First-principles data

compound  system  method  remark  harmonic frequency [cm-1]  harmonic wavenumber ν̃ of the deuterated analogue (D instead of H) [cm-1]
β-Si3N4(0001) with NH2 and NH coverages of 6.0 and 6.0 nm⁻²  band of the symmetric N-H stretch of hydrogen-bonded NH2 bonded to Ru and Si (one mode per cell) at the reacting site after the step Ru(chd)(CO)3 → Ru(chd)(CO)2* + CO (chd = 1,3-cyclohexadiene), supercell cross-section 1.5 nm²  r2SCAN+rVV10  such values missed their lab check in r2SCAN+rVV10; the product may have lower forms  3391  2458